DFT results

vdW-DF-cx run on ordered Sn0.125Ge0.625Si0.25 (P3m1, No. 156), phosphorus atom occupying a tin lattice site, 1 of 4 replaced finished: density of states within about 0.4 eV of the Fermi level = 0.127 states/eV per atom